Simulation summary

r2SCAN meta-GGA gives SnPbHgO$_2$Cl$_2$ (Cm) an electron effective mass of 0.57 electron masses.
HSE06 hybrid DFT predicts that YScCu$_2$Te$_4$ (P2/m) has an electron effective mass of 0.38 electron masses.
DFT (PBEsol) predicts that TlLiZn$_3$O$_4$ (Cm) has an electron effective mass of 0.59 electron masses.
AM05 gives Al2Se5 (I4/m) an electron effective mass of 0.56 electron masses.
PBEsol+D3(BJ) predicts that Na$_2$InAlS$_4$ (I$\bar{4}$) (remark: doubtful: it relaxed to a cell whose proportions differ from the given one's by over 8%) has an electron effective mass of 0.29 electron masses.
DFT (PBEsol) predicts that Li$_2$HgS$_2$ (I4/mmm) has an electron effective mass of 0.37 electron masses.
r2SCAN meta-GGA gives InGaSe$_2$I$_2$ (Cm) an electron effective mass of 0.35 electron masses.
PBEsol+D3(BJ) gives Cs$_2$RbBr$_3$F$_6$ (C2/m) an electron effective mass of 1.12 electron masses.